DFT results

formula  symmetry  system  method  enthalpy difference with respect to the B1 phase [meV per atom]
VN (vanadium nitride)  #186  under 9 GPa  MACE-MPA-0 (machine-learned potential)  237.5